{"formula": "Si dangling bond (backed by three O) with added F near the interface of SiO2 on Si(001) (model 4)", "case": "3.8 Å into the amorphous SiO2 from interface 1", "xc": "HSE06", "remark": "one site in one model; the site was built around H, so may be tight; a lower structure may be missing; not checked against measurements", "binding energy (positive if bound) relative to interstitial F 6.4 Å into the amorphous SiO2 (Fermi level at the VBM of Si) [eV]": 3.59, "binding energy (positive if bound) relative to interstitial F 6.4 Å into the amorphous SiO2 (Fermi level at mid-gap of Si) [eV]": 3.59, "binding energy (positive if bound) relative to interstitial F 6.4 Å into the amorphous SiO2 (Fermi level at the CBM of Si) [eV]": 3.59}